Compound & Symmetry & Functional & Remark & Result \\
\hline
Li3Hg2SbO6 & C2/m & DFT-HSE06 & - & calculated Eg (direct) 2.26 eV; calculated E_gap with SO coupling 1.91 eV; calculated lowest direct bandgap including spin-orbit interaction 2.23 eV \\
Ba2MnO4 & Pnma & DFT-HSE06 & - & calculated Eg (direct) 2.37 eV \\
C20H10Br2N2 & C2/c & DFT-HSE06 & - & calculated Eg (direct) 2.35 eV; calculated E_gap with SO coupling 2.35 eV \\
SrBO2(OH) & P21/c & DFT-r2SCAN & - & calculated Eg (direct) 5.07 eV \\
KMnSnCl5 & C2/c & DFT-HSE06 & - & calculated Eg (direct) 4.01 eV; calculated E_gap with SO coupling 3.84 eV \\
Na3Ga3Te2O12 & Ia-3d & DFT-HSE06 & - & calculated Eg (direct) 4.00 eV; calculated E_gap with SO coupling 4.00 eV; calculated lowest direct bandgap including spin-orbit interaction 4.00 eV \\
CoVS3 & P21/m & DFT-HSE06 & - & calculated Eg (direct) 1.45 eV \\
Fr2HoAgF6 & Fm-3m & DFT-HSE06 & 4f levels left out & calculated Eg (direct) 5.41 eV; calculated E_gap with SO coupling 5.05 eV; calculated lowest direct bandgap including spin-orbit interaction 5.32 eV \\
ordered LiHf0.5Zr0.5PtGa & P-4m2 & DFT-HSE06 & - & calculated Eg (direct) 2.09 eV; calculated E_gap with SO coupling 1.75 eV; calculated lowest direct bandgap including spin-orbit interaction 2.03 eV \\
CsBa2UO5 & Immm & r²SCAN+U & - & calculated Eg (direct) 2.33 eV; calculated E_gap with SO coupling 2.08 eV \\
SrSe4Br6 & P-1 & DFT-HSE06 & - & calculated Eg (direct) 2.48 eV; calculated E_gap with SO coupling 2.37 eV \\
RbTlAu2I4 & I222 & DFT-HSE06 & - & calculated Eg (direct) 3.43 eV; calculated E_gap with SO coupling 2.72 eV; calculated lowest direct bandgap including spin-orbit interaction 2.76 eV \\
Ce2SiO4Te & Pbcm & r²SCAN+U & - & calculated Eg (direct) 1.60 eV; calculated E_gap with SO coupling 1.52 eV \\
Rb2Ni2TeO6 & C2/m & DFT-HSE06 & - & calculated Eg (direct) 4.12 eV; calculated E_gap with SO coupling 4.11 eV \\
K2NiF4-type Ca2SiO4 & I4/mmm & DFT-HSE06 & - & calculated Eg (direct) 6.95 eV; calculated E_gap with SO coupling 6.12 eV \\
V(SH)S & P21/m & DFT-HSE06 & - & calculated Eg (direct) 1.68 eV \\